Calculated properties

## MgCd4Se5 (space group R3m), -2.4% biaxial strain in the (0001) plane
PBEsol results
energy relative to the unstrained cell: 8.623 meV/atom
mean in-plane stress, positive in tension: -2.092 GPa

## monoclinic Cd2Hg3STe4 (space group Cm), -0.8% strain applied along the [010] axis
r2SCAN results
energy relative to the unstrained cell: 0.268 meV/atom
uniaxial stress, positive in tension: -0.322 GPa

## tetragonal Mg2O3Zn (space group I4/mmm), -2.4% strain applied along the [110] axis
r2SCAN results
energy relative to the unstrained cell: 4.387 meV/atom
uniaxial stress, positive in tension: -6.316 GPa

## β-BeO, biaxially strained by +3% in the (110) plane
Tersoff (force field) results
energy relative to the unstrained cell: 16.63 meV/atom
mean in-plane stress, positive in tension: 10.39 GPa

## powellite (CaMoO4), +2% strain applied along the [001] axis
r2SCAN results
energy relative to the unstrained cell: 1.680 meV/atom
uniaxial stress, positive in tension: 2.041 GPa

## trigonal RaSe3Sr2 (space group P-3m1), biaxially strained by +1% in the (11-20) plane
vdW-DF2 results
energy relative to the unstrained cell: 1.524 meV/atom
mean in-plane stress, positive in tension: 0.704 GPa

## rhombohedral Sb2Se2Te (space group R3m), under uniaxial strain of +2.4% in the [1-100] direction, other dimensions fixed
LDA results
energy relative to the unstrained cell: 4.386 meV/atom
uniaxial stress, positive in tension: 2.173 GPa

## Nb3V2Cr (space group Cmmm), +3.6% biaxial strain in the (001) plane, other dimensions held
PET-MAD-S 1.6 (machine-learned potential) results
energy relative to the unstrained cell: 39.86 meV/atom
mean in-plane stress, positive in tension: 10.96 GPa

## orthorhombic Mg2OS (space group Cmmm), under +3.6% shear between [010] and [100]
OFR2 results
energy relative to the unstrained cell: 0.875 meV/atom
shear stress: 0.485 GPa

## monoclinic Ba2O6YZr (space group C2/m), biaxially strained by +2.4% in the (001) plane
MACE-MPA-0 (machine-learned potential) results
energy relative to the unstrained cell: 9.082 meV/atom
mean in-plane stress, positive in tension: 3.687 GPa

## trigonal BBaBrO3Pb (space group P3), biaxially strained by +2.4% in the (0001) plane, cell otherwise fixed
MACE-MPA-0 (machine-learned potential) results
energy relative to the unstrained cell: 6.818 meV/atom
mean in-plane stress, positive in tension: 1.727 GPa

## TaNiSi (space group F-43m), +2% biaxial strain in the (001) plane, other dimensions held
MACE-MPA-0 (machine-learned potential) results
energy relative to the unstrained cell: 17.95 meV/atom
mean in-plane stress, positive in tension: 9.049 GPa